Calculated properties

r²SCAN run on Sr₂HfS₄ [Pbam] finished: ρ = 4.58 g/cc, decomposition energy ΔEd (compound minus competing phases) = 23 meV per atom, cohesive energy Ec = 5.29 eV per atom
r²SCAN run on Hf₂CSb [P6₃/mmc] finished: ρ = 11.75 g/cc, cohesive energy Ec = 6.55 eV per atom, DOS at the Fermi level = 0.428 per eV per atom
r²SCAN run on Ag₃SiS₄ [I4̄2m] finished: ρ = 4.59 g/cc, decomposition energy ΔEd (compound minus competing phases) = 29 meV per atom, cohesive energy Ec = 3.48 eV per atom, DOS at the Fermi level = 0.90 per eV per atom
r²SCAN run on Nb₈V [I4/mmm] finished: ρ = 8.31 g/cc, decomposition energy ΔEd (compound minus competing phases) = 24 meV per atom, cohesive energy Ec = 6.22 eV per atom, DOS at the Fermi level = 1.23 per eV per atom
r²SCAN run on HfZn [Pm3̄m] finished: ρ = 11.52 g/cc, decomposition energy ΔEd (compound minus competing phases) = 6 meV per atom, cohesive energy Ec = 4.19 eV per atom, DOS at the Fermi level = 0.23 per eV per atom
vdW-DF-cx run on Sn₅Se₆ [R3̄m] finished: ρ = 6.15 g/cc, decomposition energy ΔEd (compound minus competing phases) = 15 meV per atom, DOS at the Fermi level = 0.42 per eV per atom
r²SCAN run on YbZn₂P₂ [P3̄m1] finished: ρ = 6.62 g/cc, decomposition energy ΔEd (compound minus competing phases) = -77 meV per atom, cohesive energy Ec = 3.22 eV per atom, DOS at the Fermi level = 0.17 per eV per atom
r2SCAN+rVV10 run on CuHg₂Te₃ [Imm2] finished: ρ = 7.65 g/cc, decomposition energy ΔEd (compound minus competing phases) = 22 meV per atom, cohesive energy Ec = 2.30 eV per atom, DOS at the Fermi level = 0.44 per eV per atom
r²SCAN run on Nd₂Fe₁₂P₇ [P6̄] finished: ρ = 7.05 g/cc, decomposition energy ΔEd (compound minus competing phases) = 69 meV per atom, DOS at the Fermi level = 0.51 per eV per atom
r2SCAN+rVV10 run on In₄SnTe₇ [Pmn2₁] finished: ρ = 5.40 g/cc, decomposition energy ΔEd (compound minus competing phases) = 37 meV per atom, cohesive energy Ec = 2.99 eV per atom
r²SCAN run on DyMn₂O₆ [P3̄1m] finished: ρ = 6.10 g/cc, decomposition energy ΔEd (compound minus competing phases) = 61 meV per atom, DOS at the Fermi level = 0.63 per eV per atom
r2SCAN+rVV10 run on Y₂GeAs [R3̄m] finished: ρ = 5.46 g/cc, decomposition energy ΔEd (compound minus competing phases) = 119 meV per atom, cohesive energy Ec = 5.25 eV per atom, DOS at the Fermi level = 0.47 per eV per atom
r²SCAN run on TiCrC₂ [P6₃/mmc] finished: ρ = 5.65 g/cc, decomposition energy ΔEd (compound minus competing phases) = 60 meV per atom, cohesive energy Ec = 6.27 eV per atom, DOS at the Fermi level = 0.08 per eV per atom
r²SCAN run on NaZn₃Ga₂ [P6/mmm] finished: ρ = 5.53 g/cc, decomposition energy ΔEd (compound minus competing phases) = 125 meV per atom, cohesive energy Ec = 1.88 eV per atom, DOS at the Fermi level = 0.32 per eV per atom
r2SCAN+rVV10 run on NaSbI4 [P2/c] finished: ρ = 4.62 g/cc, decomposition energy ΔEd (compound minus competing phases) = 1 meV per atom, cohesive energy Ec = 2.36 eV per atom
HSE run on Nd₂Mo₃O₁₂ [C2/c] finished: ρ = 5.11 g/cc, decomposition energy ΔEd (compound minus competing phases) = 21 meV per atom; vs experiment: density = 5.14 g/cm³
r²SCAN run on copper indium telluride [I4̄2d] finished: ρ = 5.94 g/cc, decomposition energy ΔEd (compound minus competing phases) = -34 meV per atom, cohesive energy Ec = 3.07 eV per atom; vs experiment: density = 6.1 g/cm³ (chalcopyrite), cohesive energy = 2.78 eV per atom (mass spectrometry)
r²SCAN run on Zr₄C₂O [C2/m] finished: ρ = 6.61 g/cc, decomposition energy ΔEd (compound minus competing phases) = 55 meV per atom, cohesive energy Ec = 7.26 eV per atom, DOS at the Fermi level = 0.35 per eV per atom
r²SCAN run on Y₂W₂O₇ [R3m] finished: ρ = 8.11 g/cc, decomposition energy ΔEd (compound minus competing phases) = 175 meV per atom, cohesive energy Ec = 6.83 eV per atom
r2SCAN+rVV10 run on Ge₂Sb₂S₅ [P3̄m1] finished: ρ = 4.44 g/cc, decomposition energy ΔEd (compound minus competing phases) = 141 meV per atom, cohesive energy Ec = 3.42 eV per atom, DOS at the Fermi level = 0.12 per eV per atom
r²SCAN run on La₃As₂Se [Immm] finished: ρ = 6.09 g/cc, decomposition energy ΔEd (compound minus competing phases) = -5 meV per atom, cohesive energy Ec = 5.38 eV per atom, DOS at the Fermi level = 0.31 per eV per atom
r²SCAN run on TlNi₃O₆ [C2/m] finished: ρ = 6.77 g/cc, cohesive energy Ec = 4.27 eV per atom
r2SCAN+rVV10 run on Ag₂CdGeS₄ [Pmn2₁] finished: ρ = 4.86 g/cc, decomposition energy ΔEd (compound minus competing phases) = -9 meV per atom, cohesive energy Ec = 3.43 eV per atom; vs experiment: density = 4.8334 g/cm³ (orthorhombic, Pmn2_1, X-ray density)
r²SCAN run on α-cristobalite germania finished: ρ = 3.94 g/cc, decomposition energy ΔEd (compound minus competing phases) = 72 meV per atom, cohesive energy Ec = 4.93 eV per atom; vs experiment: GeO2 (phase not stated): cohesive energy = 340.9 kcal/mol, or 4.928 eV per atom (atomization energy per formula unit); GeO2 (rutile structure, P42/mnm): density = 6.279 g/cm³ (298 K)